Calculated properties

According to r2SCAN+rVV10, Ca2RuO6H3 [#146] has a density of 3.67 g/cm³, an E_hull (compound itself excluded from the hull) of 32 meV atom⁻¹ and a cohesive energy of 4.82 eV atom⁻¹.
Measurements on AlF3 (R-3c) find a cohesive energy of 2067.5 kJ/mol (298 K, standard enthalpy of atomisation). Measurements on AlF3 (trigonal, R-3c) find a density of 3.1 g/cm³. At the r2SCAN level, AlF3 [Cmcm] shows a density of 2.86 g/cm³, an E_hull (compound itself excluded from the hull) of 8 meV atom⁻¹ and a cohesive energy of 5.42 eV atom⁻¹.